Calculated properties

## tetragonal MgCuAsBr (space group P4/mmm, tetragonal)
GGA-PBE results
volume: 20.1 Å³/atom